zirconium orthogermanate (ZrGeO₄) (P-4m2) was studied in GW (G₀W₀@PBEsol), where its computed smallest direct gap equals 2.247 eV.

Within PBE+D3, ordered GaSe₀.₈₇₅S₀.₁₂₅ (P3m1) (biaxially strained by -3.6% in the (0001) plane, cell otherwise fixed) is found to have a hole mass (harmonic mean over directions) of 0.295 m_e.